Calculated properties

Calculations on the reaction O-Sc(C5H5)2* + O3 → O-Sc(C5H5)(C5H5O3)* (oxidant's insertion; following O-H* + ScCp3 → O-Sc(C5H5)2* + CpH; the grafted Sc is bonded to one O and one OH of the surface) on α-cristobalite SiO2(101) with 4.9 single silanols per nm² (1.63 nm² cell) with r2SCAN+rVV10 yield a Bader charge of reacting Sc (TS) of 1.91 e.